First-principles data

r²SCAN run on orthorhombic TiB₃O₆ (space group No. 62) finished: bulk elastic modulus = 43 GPa
r²SCAN run on monoclinic ReMo₂Ti₂ScCu₁₂Cs₆Te₈Se₁₂S₄ (space group No. 6), neutral missing Cu atom (v_Cu), Cu-rich finished: energy of formation = 0.7 eV
r²SCAN run on rhombohedral Th₄SrBa₃O₁₂ (space group No. 161) finished: formation energy per atom = -3.6 eV/atom
r²SCAN run on tetragonal Cd₈Mg₂₇SiTe₃₆(112) slab (space group No. 115) (remark: perhaps lowered by a distortion) finished: surface energy per unit area = 0.4 J/m2